Formula, Symmetry, System, Functional, Remark, Electron affinity (EA) [eV]
Ba2P2O7, Pnma, "(0 1 1) facet, terminated by a half-occupied layer of Ba over O, from the bulk band edges", DFT-HSE06, -, -1.0
CoLaB3O7, Cmme, "(0 2 1) facet, terminated by BO3 over B, from the bulk band edges", DFT-HSE06, -, 2.4
GaLiNa2As2, Cmce, "(1 1 0) facet, terminated by Na over As and Li, from the bulk band edges", DFT-HSE06, -, 2.8
MnHP2O7, P2_1/c, "(1 0 0) facet, terminated by Mn over a half-occupied layer of O, a half-occupied layer of O and PO, from the bulk band edges", r²SCAN+U, -, 5.6
BiZnSr2N, P2_1/m, "(1 0 -1) facet, terminated by Bi over Sr, from the bulk band edges", r²SCAN+rVV10, -, 3.0
Sm3InS6, Pnnm, "(110) surface, ending in S over In (out of In2S2) and S, from the bulk band edges", DFT-HSE06, 4f levels left out, 4.6
β-GaAgO2, -, "(1 0 0) facet, terminated by O over Ga, AgO and AgGaO, from the bulk band edges", DFT-r2SCAN, -, 5.6
Mg2OS, Pmmn, "(1 0 1) facet, terminated by S over MgO, from the bulk band edges", DFT-HSE06, -, 2.2
CdAsP, I2_12_12_1, "(0 0 1) facet, terminated by P over 2 Cd, from the bulk band edges", DFT-r2SCAN, -, 4.5
AlCaB3O7, Cmme, "(2 0 1) facet, terminated by O over 2 B, a half-occupied layer of Ca, 2 O and 2 O, from the bulk band edges", DFT-r2SCAN, -, 0.8
SiP2O7, P6_3/m, "(10-10) facet, terminated by 2 O (out of P2O3) over P2O (out of P2O3) and 2 O, from the bulk band edges", DFT-r2SCAN, -, 4.9
In2Cu2Se3S, C2, "(2 0 -1) facet, terminated by Se over In, from the bulk band edges", DFT-r2SCAN, -, 5.0
MgZn7O8, Cm, "(021) surface, ending in MgZn3O4 over Zn4O4, from the bulk band edges", DFT-HSE06, -, 3.9
MgOHF, Pnma, "(1 0 0) facet, terminated by O over H, from the bulk band edges", DFT-HSE06, -, 0.6
AgKSe, P4/nmm, "(1 0 0) facet, terminated by AgKSe over AgKSe, from the bulk band edges", DFT-HSE06, -, 2.8
Al6Ge5, R-3c, "(10-11) facet, terminated by Al over Al and Ge, from the bulk band edges", DFT-r2SCAN, -, 3.9